| Compound | Space group | Case | Functional | Result |
|---|---|---|---|---|
| TiTaC2 | R-3m | - | G₀W₀@r2SCAN | G0W0 electron lifetime at 2 eV 8.0 fs; hot-electron inelastic mean free path at 2 eV calculated with G0W0 3.9 nm; hot-electron inelastic mean free path at 5 eV calculated with G0W0 0.8 nm; τ_h at 2 eV (G₀W₀) 14.5 fs; G0W0 hole inelastic mean free path at 2 eV 10.5 nm |
| K4Te3S3 | P1 | (-111) surface | r2SCAN+rVV10 | surface energy 0.31 J/m2 |
| tetragonal OsIr₄Ga₆Ge₂ | I4₁22 | - | r2SCAN | ρ 12.73 g/cm^3; energy of cohesion 5.09 eV per atom; electronic density of states at the Fermi level N(E_F) 0.058 per eV per atom |
| monoclinic BeAl₄S₇ | C2 | - | r2SCAN | B_0 51 GPa |